Computed values

An interstitial Li atom in monoclinic Al7 Ga1 N8 (Cm) (chemically ordered alloy) was studied in HSE (remark: a lower state may be missing; this method missed its lab check), where its most positive thermodynamically stable charge state equals 1 e and its lower limit of the stable charge states equals 0.00 e. dissociation of adsorbed Hf(CH<sub>2</sub>) into adsorbed Hf and adsorbed CH<sub>2</sub> on Si-terminated HfSi(210) (axes b < c < a) was studied in RPBE//rev-vdW-DF2, where its forward activation barrier from the adsorbed reactant equals 1.06 eV.